Calculated properties

* Hg2BeTe3 (Cmc21): AMSET without the carriers' screening of phonons (r2SCAN's bands fitted to HSE06's, with spin-orbit coupling) electron drift mobility μ computed using AMSET at a carrier density of 10¹⁹ cm⁻³ and 600 K 170 cm² V⁻¹ s⁻¹
* tetragonal Ga3CuAs2Se2 (P-4m2): AMSET without the carriers' screening of phonons (r2SCAN's bands fitted to HSE06's, with spin-orbit coupling) electron drift mobility μ computed using AMSET at a carrier density of 10¹⁹ cm⁻³ and 600 K 425 cm² V⁻¹ s⁻¹
* HgCd4Te5 (R3m): AMSET without the carriers' screening of phonons (r2SCAN's bands fitted to HSE06's, with spin-orbit coupling) electron drift mobility μ computed using AMSET at a carrier density of 10¹⁹ cm⁻³ and 600 K 197 cm² V⁻¹ s⁻¹